A Pd dopant on an Y site (Pd$_{Y}$) in YAG garnet was studied in r2SCAN (remark: this charge state isn't settled), where its Bader charge of the Pd atom (defect charge +1) equals 1.41 e and its Bader charge of the Pd atom (defect charge -1) equals 1.03 e.